Calculated properties

Compound, System, Functional, Remark, Result
Cu2O(100) with 5.6 bridging OH per nm² (a model of copper's native oxide), "trichloro(cyclopentadienyl)hafnium adsorbed, 1.43 nm² cell", HSE06-D3(BJ)//r2SCAN+rVV10, not checked against measurements; includes a rearrangement of the surface, non-dissociative adsorption energy (negative if bound) -1.59 eV
epitaxial Rh strained to the in-plane lattice of Ni(110), film thickness 1 ML, r2SCAN+rVV10, -, "work function 4.67 eV; d_min(first layer–Ni_sub) 2.49 Å; Bader partial charge per atom in the first layer -0.16 e; surface-layer spin moment per atom, magnitude, from Hirshfeld analysis 1.05 Bohr magnetons; d-band center (ε_d) of the topmost layer relative to E_F -2.03 eV"